Calculated properties

rutile tin(IV) oxide (space group P4₂/mnm, tetragonal), -1.2% biaxial strain in the (110) plane; LAK; elastic strain energy: 6.761 meV/atom; average of the two in-plane principal stresses (tension taken as positive): -6.997 GPa